1. LaFeGe₃ (I4mm): PBEsol D(E) averaged from about 0.2 eV below to about 0.2 eV above E_F 0.493 states/eV per atom, intraband plasma frequency ω_p (isotropic average) 3.165 eV, ħω_p,ab 2.718 eV, c-axis Drude plasma frequency 3.909 eV, orientationally averaged ρλ figure of merit 19.57 10⁻¹⁶ Ω m², basal-plane resistivity scaling figure of merit (ρ_0λ) 25.17 10⁻¹⁶ Ω m²
2. AgIn₂ (I4/mmm): r²SCAN D(E) averaged from about 0.2 eV below to about 0.2 eV above E_F 0.410 states/eV per atom, average Fermi velocity 12.02 10⁵ m/s
3. Y₃ScCu₄ (Im3̄m), -3% isotropic strain within the (001) plane: LDA D(E) averaged from about 0.2 eV below to about 0.2 eV above E_F 0.620 states/eV per atom, mean in-plane stress σ_∥ (positive = tensile) -4.077 GPa
4. P (Cmce): PBE+D4 D(E) averaged from about 0.2 eV below to about 0.2 eV above E_F 0.043 states/eV per atom
5. SnSiGe2 (R-3m), +1.5% biaxial strain in the (0001) plane: TPSS D(E) averaged from about 0.2 eV below to about 0.2 eV above E_F 0.162 states/eV per atom
6. WHfSTe₃ (P3m1), with the lattice vectors of WMoSTe₃: rVV10 D(E) averaged from about 0.2 eV below to about 0.2 eV above E_F 0.637 states/eV per atom
7. TiMoN2 (P63/mmc), +2% biaxial strain in the (0001) plane: r²SCAN D(E) averaged from about 0.2 eV below to about 0.2 eV above E_F 0.616 states/eV per atom
8. IrNi₃GeSi₃ (Pm): PBEsol D(E) averaged from about 0.2 eV below to about 0.2 eV above E_F 0.279 states/eV per atom
9. rhombohedral Ni₃Se₂ (R32), -1.5% (0001) biaxial strain, out-of-plane dimension fixed: PBEsol D(E) averaged from about 0.2 eV below to about 0.2 eV above E_F 0.388 states/eV per atom, energy relative to the unstrained structure 7.285 meV atom⁻¹, mean in-plane stress σ_∥ (positive = tensile) -5.378 GPa
10. Pt2GeSi (Pmc21): PBEsol D(E) averaged from about 0.2 eV below to about 0.2 eV above E_F 0.233 states/eV per atom
11. ZnSiN2 (P-6m2): PBE+D3(BJ) D(E) averaged from about 0.2 eV below to about 0.2 eV above E_F 0.274 states/eV per atom, average Fermi velocity 5.027 10⁵ m/s
12. ordered PtGe₀.₂₅Si₀.₇₅ (Pm), +1% isotropic strain within the (001) plane: PBE D(E) averaged from about 0.2 eV below to about 0.2 eV above E_F 0.251 states/eV per atom, energy relative to the unstrained structure 2.281 meV atom⁻¹, mean in-plane stress σ_∥ (positive = tensile) 2.309 GPa